Simulation summary

Crystal	System	Functional	Remark	Ground-state q_Bader(Be) [e]	Shift in the QTAIM atomic charge of Be from its value in the defect-free crystal [e]
wurtzite beryllium oxide	defect pair of the O vacancy and the Be vacancy (V_O–V_Be), charge -2, atom: Be with 3 O at 1.69 to 1.71 Å, 1.5 Å from the defect	r2SCAN meta-GGA	leaves out electrons in basins with no nucleus	1.35	-0.37